Simulation summary

## Ba2AuN [R-3m, No. 166]
HSE results
remark: doubtful: two programs disagree under PBEsol
calculated density: 7.062 g/cm^3

## HfGe2N4 [I-42d]
r²SCAN results
maximum zone-centre vibrational frequency of the computational cell: 820.0 cm⁻¹

## LiCaCl3 [R3c, No. 161]
GGA-PBEsol results
bulk modulus B0: 28 GPa

## Al6PAs3Sb2 [P3m1, No. 156]
r²SCAN results
remark: without LO-TO splitting
highest-frequency Γ mode without LO–TO splitting: 437 cm⁻¹

## Hf2TiC3 [I4/mmm, No. 139]
BEEF-vdW results
electronic DOS in a window of about ±0.2 eV centered on the Fermi energy: 0.139 states/eV per atom

## Ge6MoWCo4 [I4/mmm, No. 139]
HSE results
volume: 12.8 Å³/atom

## Pb2HgSn3Se6 [C2/m, No. 12]
PET-MAD-S 1.6 (machine-learned potential) results
remark: without LO-TO splitting
highest-frequency Γ mode without LO–TO splitting: 195 cm⁻¹

## LiAlO2 [I-42d]
GGA-PBEsol results
remark: without LO-TO splitting
highest-frequency Γ mode without LO–TO splitting: 751 cm⁻¹

## ZrTa3Ge2 [Fmm2, No. 42]
HISS results
electronic DOS in a window of about ±0.2 eV centered on the Fermi energy: 0.425 states/eV per atom

## Lu6CoRhNi4 [I4/mmm, No. 139]
r²SCAN results
total magnetic moment per atom: 0.07 Bohr magnetons per atom

## ordered Cd0.75Hg0.25S [P3m1, No. 156]
HSE results
calculated energy gap: 1.54 eV

## Sc2CS [I-42d]
PET-OMat-S+D3(BJ) (machine-learned potential) results
remark: without LO-TO splitting
highest-frequency Γ mode without LO–TO splitting: 635 cm⁻¹